First-principles data

We ran r2SCAN-D4//ωB97X-D3(BJ) on the ionizing collision of an electron with a free TeHF molecule producing TeF + H⁺ + 2e (remark: not checked against measurements) and found that its thermochemical threshold energy at 0 K is 16.19 eV.

When the gas-phase ion-pair formation e⁻ + MnO2Cl → MnO2⁺ + Cl⁻ + e⁻ is calculated with r2SCAN-D4//ωB97X-D3(BJ) (remark: not checked against measurements; the double hybrid and the other functionals disagree; a ground state's spin is unsure), the thermochemical threshold energy at 0 K is 10.06 eV.